DFT results

compound & system & theory & remark & lg(k$_{rev}$/s⁻¹) at 300 °C, site-normalised, unit coverages \\
\hline
dissociation of adsorbed Si$_2$H$_6$ into adsorbed SiH$_3$SiH$_2$ and H on N(CH$_3$)$_2$-precovered Mo(110) (2.7 N(CH$_3$)$_2$ per nm²) & 1.12 nm² cell & harmonic transition-state theory on r2SCAN+rVV10//rev-vdW-DF2 & the same calculation in rev-vdW-DF2 missed its lab check on clean surfaces' barriers; the layer rearranges into a higher form than its reference, and a lower one may exist; an adsorbate has partly split; an adsorbed state may be short-lived; no saddle was found on the path; may be too fast, as any rise to the separated fragments isn't counted; a reactant or product has no intact minimum; further bonds break past the saddle & -21.6 \\